Calculated properties

Formula & Space group & System & Functional & Remark & Result \\
\hline
clean TiN(100) & - & surface N atom (bonded to 5 Ti, and to Hf of the adsorbate; level with the adsorbate-free surface's top heavy atom) beside the adsorbed product of the step HfCl3* → HfCl2* + Cl* (earlier: HfCl4 dissociates at its bond to Cl), areal coverage of 0.86 per square nanometer & RPBE ΔSCF on r2SCAN+rVV10 geometries & its lab check passed, but had no case like this; the product may have lower forms & core-level N 1s binding energy (from the Fermi level, calibrated to one measured line) 397.40 eV; core-level N 1s binding-energy shift (relative to the substrate's own line) 0.18 eV \\
a-SiO$_{2}$ with a surface OH coverage of 4.1 per nm² & - & reaction O-H* + RuO4 → O-RuO3(OH)* at a full inhibitor layer of butyltrihydroxysilane (bound by Si(nBu)(OH)3 + H* → SiC4H11O2* + H2O; 2.8 per nm²), less one molecule per cell,, 1.45 nm² of surface per supercell & r2SCAN+rVV10 & one patch of a glass that a learned potential made; the slab has a lower form & reacting H-O distance at the transition state (shorter of two) 1.13 Å; reacting H-O distance at the transition state (longer of two) 1.30 Å; reacting Ru-O distance at the transition state 2.32 Å \\
gas-phase dissociation GaH2(NMe3) → GaH(NMe3) + H & - & - & r2SCAN-D4//ωB97X-D3(BJ) & not checked against measurements & bond dissociation energy at 0 K 2.16 eV \\
(001) face of silicon (2×1 structure, rest of the surface covered with H) & - & band of the antisymmetric Si-H stretch of SiH3 bonded to Ge (2 modes per cell) at the reacting site after the step SiH4(g) → SiH3* + H* (at the two atoms of one dimer (bare Si and bare Ge)), computational cell 2.4 nm² in area & DFT-PBEsol & not checked against measurements; the product may have lower forms; rough, from few k-points & infrared intensity (per cell, summed over both in-plane directions) 160 km/mol \\
H_i in the interfacial region of Si$_{3}$N$_{4}$ on Si(001) & - & 0.5 Å into the Si from interface 1, bonded to 1 N at charge +1, bonded to 1 Si at charge -1 & HISS & one site in one model; the H stays a proton, with its electrons on the stack's own atoms; its depth differs with its charge; the same calculation in HSE06 missed its lab check & effective correlation energy U (charge 0) -0.37 eV \\
trigonal Ni$_{2}$Al$_{3}$ & P-3m1 & Si$_{\mathrm{Al}}$ defect, Al (1a) site & RPBE & not checked against measurements & formation energy relative to that of Si's most stable site (extreme Ni-rich limit, where a native defect costs no energy) 0.00 eV; formation energy relative to that of Si's most stable site (extreme Al-rich limit, where a native defect costs no energy) 0.06 eV; formation energy relative to that of Si's most stable site (chemical potentials midway between their two extremes) 0.00 eV \\
electron-impact dissociative attachment of SiClBrI$_{2}$ gas forming SiClBrI and I⁻ & - & - & CCSD(T)//ωB97X-D3(BJ) & not checked against measurements & thermochemical threshold energy at 0 K -0.04 eV \\
the gas-phase dissociation NbMe2 → NbMe + CH3 & - & - & B2GP-PLYP-D3(BJ)//ωB97X-D3(BJ) & not checked against measurements & bond dissociation energy at 0 K 2.81 eV \\